When Rb₂NaCoH₆ (P3̄m1) is calculated with SevenNet-0 (machine-learned potential), the V/N is 16.2 Å³/atom.
We ran MACE-MPA-0+D3(BJ) (machine-learned potential) on SrLaPSe (R3m) and found that its V/N is 28.6 Å³/atom.